First-principles data

- LiMgVO₄ [Cmcm, No. 63], substitutional cadmium impurity at the lithium site (Cd_Li), 1 out of 4: GGA-PBEsol ΔE_sub 3.8 eV
- Sc₂AlN₃ [P3̄m1, No. 164], substitutional silicon impurity at the aluminum site (Si_Al), 1 out of 4: MACE-MPA-0 (machine-learned potential) ΔE_sub 1.4 eV
- WMo₃Se₂Te₆ [P3m1, No. 156], substitutional antimony impurity at the tellurium site (Sb_Te) (site 4 of 6), 1 out of 18: LDA (remark: doubtful: it includes the strain energy of another functional's geometry) ΔE_sub 1.1 eV
- L12 LaTl₃ [Pm3̄m, No. 221], substitutional cadmium impurity at the thallium site (Cd_Tl), 1 out of 24: GGA-PBEsol ΔE_sub 0.2 eV
- ThOSe [P4/nmm, No. 129], substitutional sulfur impurity at the selenium site (S_Se), 1 out of 8: r2SCAN+rVV10 ΔE_sub -0.4 eV
- Ca₆As₂Cl₃Br₃ [P4̄m2, No. 115], substitutional iodine impurity at the chlorine site (I_Cl) (site 2 of 2), 1 out of 6: GGA-PBEsol ΔE_sub 1.0 eV
- SiC [P3m1], P substituting for C (site 2 of 5), 1 in 20: RPBE (remark: doubtful: it includes the strain energy of another functional's geometry) ΔE_sub 2.5 eV
- HgK₄P₂ [R-3m], Rb on the K site (10-fold site), on 1 of 16 sublattice sites: PBEsol+D3 (remark: doubtful: it includes the strain energy of another functional's geometry) ΔE_sub 0.0 eV
- WMoS2Te2 [P3m1], Fe substituting for W, 1 in 4: GGA-PBE (remark: doubtful: it includes the strain energy of another functional's geometry) ΔE_sub 1.5 eV
- ZnSiN2 [P3m1], Al substituting for Si, under +1.2% of biaxial strain in the (0001) plane (on the ordered crystal's own axes), 1 in 9: GGA-PBE ΔE_sub -0.9 eV
- ordered ZnTe₀.₂₅Se₀.₇₅ [P4̄3m, No. 215], substitutional sulfur impurity at the tellurium site (S_Te), 1 out of 4: r²SCAN ΔE_sub -0.9 eV
- Sb₄SeSTe₄ [P1, No. 1], substitutional bismuth impurity at the tellurium site (Bi_Te) (site 1 of 4), 1 out of 12: r²SCAN ΔE_sub 0.4 eV
- Rb₅CuSe₃ [P31m, No. 157], substitutional tellurium impurity at the selenium site (Te_Se), 1 out of 9: GGA-PBE ΔE_sub 0.2 eV
- Cd₅ZnSeTe₅ [P3m1, No. 156], substitutional bromine impurity at the tellurium site (Br_Te) (site 4 of 5), 1 out of 15: AM05 (remark: doubtful: it includes the strain energy of another functional's geometry) ΔE_sub 0.5 eV
- MnFe₃Pt₂Ni₂ [Pmmm, No. 47], substitutional palladium impurity at the platinum site (Pd_Pt), 1 out of 8: GGA-PBEsol ΔE_sub 0.5 eV
- PbMgSeTe [R3m, No. 160], substitutional gallium impurity at the lead site (Ga_Pb), 1 out of 7: GGA-PBEsol ΔE_sub 0.7 eV
- TiTaSi2 [P-6m2], Hf substituting for Ta, 1 in 9: r²SCAN ΔE_sub -0.1 eV
- ordered GaSe₀.₅S₀.₅ [R3m, No. 160], substitutional arsenic impurity at the sulfur site (As_S) (site 1 of 2), 1 out of 8: MACE-MPA-0+D3(BJ) (machine-learned potential) ΔE_sub 1.6 eV
- CaCdC₂O₆ [R3̄, No. 148], substitutional gallium impurity at the carbon site (Ga_C), 1 out of 8: SevenNet-0 (machine-learned potential) ΔE_sub 2.1 eV
- rhombohedral CsGeBr₃, substitutional antimony impurity at the germanium site (Sb_Ge), 1 out of 7: r²SCAN (remark: doubtful: it includes the strain energy of another functional's geometry) ΔE_sub 1.5 eV
- galena (PbS) [Fm3̄m, No. 225], substitutional selenium impurity at the sulfur site (Se_S), 1 out of 16: LDA (remark: doubtful: it includes the strain energy of another functional's geometry) ΔE_sub 0.3 eV
- AsSbSTe2 [R3m], Se substituting for S, 1 in 7: revTPSS (remark: doubtful: it includes the strain energy of another functional's geometry) ΔE_sub -0.1 eV
- HfZrTi₂N₄ [I4̄m2, No. 119], substitutional molybdenum impurity at the titanium site (Mo_Ti) (site 1 of 2), 1 out of 8: WC (remark: doubtful: it includes the strain energy of another functional's geometry) ΔE_sub 3.0 eV
- δ′-NbN [P6₃/mmc, No. 194], substitutional carbon impurity at the nitrogen site (C_N), 1 out of 18: r²SCAN (remark: doubtful: it includes the strain energy of another functional's geometry) ΔE_sub 1.3 eV